Mg2NF in I41/amd was studied in DFT (r2SCAN), where its formation energy equals -2.02 eV atom⁻¹.
manganese aluminum oxide spinel (temperature: 300, mass of: Mn, mass: 24.3) was studied in Boltzmann equation in r2SCAN+U, with Mn's mass set to 24.3 (remark: without scattering by spins), where its average lattice thermal conductivity at 300 K (BTE, r2SCAN+U) with the atomic mass of one element changed equals 22.14 W/(m K), its lattice thermal conductivity along the most conductive direction at 300 K from the Boltzmann transport equation (r2SCAN+U, atomic mass of one element changed) equals 22.14 W/(m K), its smallest principal value of the lattice thermal conductivity tensor at 300 K from the Boltzmann transport equation with r²SCAN+U and a modified mass for one element equals 22.14 W/(m K), its ratio of highest to lowest directional lattice thermal conductivity at 300 K from the Boltzmann transport equation with r2SCAN+U and a modified atomic mass for one element equals 1.00, its mean lattice thermal conductivity κ_l at 300 K with all elements monoisotopic and one assigned a different mass (Boltzmann transport, r2SCAN with a Hubbard U) equals 22.18 W/(m K) and its κ_L along a at 300 K (r2SCAN+U BTE, one element's mass changed) equals 22.14 W/(m K).